Calculated properties

Calculations on Fr5CuO2S in P4/mmm with r2SCAN (remark: without LO-TO splitting) yield an ω_max(Γ) of 616 1/cm.
With r2SCAN, we obtain for ordered Hf0.5Zr1.5Au in P4mm (remark: without LO-TO splitting) an ω_max(Γ) of 209 1/cm.
With HISS, we obtain for inverse Heusler Fe2CoSi (remark: doubtful: the run may have ended in a false, metastable or unconverged electronic or spin state; without LO-TO splitting) an ω_max(Γ) of 306 1/cm.
With PBEsol, we obtain for Sr4SiGeO8 in F222 ([100], [001] shear strain component = +1.5%) (remark: without LO-TO splitting) an ω_max(Γ) of 862 1/cm.